## MgSc4Al6O16 (space group C2, no. 5)
r2SCAN results
electronic permittivity by r2SCAN: 3.44